First-principles data

| formula | space group | theory | formation energy per atom [eV/atom] |
|---|---|---|---|
| orthorhombic TaWSe4 | Pmmn | PBE+D3(BJ) | -0.68 |